Simulation summary

Crystal & Space group & Case & Method & Remark & Result \\
\hline
monoclinic ScHf$_{5}$N$_{6}$ & #12 & - & MVS & - & DOS within ~0.4 eV of E$_{F}$ 0.284 states/eV per atom \\
monoclinic SnWSe$_{4}$ & #10 & - & rVV10 & - & DOS within ~0.4 eV of E$_{F}$ 0.472 states/eV per atom \\
Y2NiZn & Fm-3m & Cu substituting for Ni, 12.5% Cu & DFT-HSE06 & - & DOS within ~0.4 eV of E$_{F}$ 0.545 states/eV per atom \\
Au7AgGa2Sb2 & I4/mmm & - & DFT-HSE06 & - & DOS within ~0.4 eV of E$_{F}$ 0.332 states/eV per atom \\
Cu15In4 & P4/mmm & - & r²SCAN+rVV10 & - & DOS within ~0.4 eV of E$_{F}$ 0.298 states/eV per atom \\
B2 IrAl & - & - & WC & - & DOS within ~0.4 eV of E$_{F}$ 0.366 states/eV per atom \\
CaIr2Si & I41/amd & neutral Ca vacancy, 32-atom cell & r²SCAN+SOC & - & DOS within ~0.4 eV of E$_{F}$ 0.438 states/eV per atom \\
rhombohedral Nb$_{6}$Cu$_{7}$ & #166 & - & DFT-PBEsol & - & DOS within ~0.4 eV of E$_{F}$ 0.986 states/eV per atom; G$_{VRH}$ 76.83 GPa; E$_{Hill}$ 202.7 GPa; elastic stiffness constant C$_{11}$ 286.1 GPa; elastic stiffness constant C$_{12}$ 145.6 GPa; elastic stiffness constant C$_{13}$ 124.5 GPa \\
hexagonal HfTe$_{2}$ & #186 & Ta atom occupying a Hf lattice site, substitution level 1/8 & r²SCAN+D3(BJ) & doubtful & DOS within ~0.4 eV of E$_{F}$ 0.262 states/eV per atom \\
B2 PdAl & #221 & vanadium atom occupying an Al lattice site, substitution level 1/16 & r²SCAN+D3(BJ)-ATM & - & DOS within ~0.4 eV of E$_{F}$ 0.371 states/eV per atom; electron spin polarization in an energy window around E$_{F}$ 14.43 %; cell spin magnetic moment 3.367 μ_B; largest local magnetic moment (spin contribution) 2.533 μ_B \\
tetragonal UAsSb & #129 & Y atom occupying a U lattice site, substitution level 1/8 & DFT (LDA) & - & DOS within ~0.4 eV of E$_{F}$ 1.812 states/eV per atom; electron spin polarization in an energy window around E$_{F}$ 10.55 %; cell spin magnetic moment 1.863 μ_B; largest local magnetic moment (spin contribution) 1.564 μ_B \\
hexagonal Mg$_{3}$Au & #185 & In atom occupying an Au lattice site, substitution level 1/6 & DFT-PBEsol & - & DOS within ~0.4 eV of E$_{F}$ 0.286 states/eV per atom \\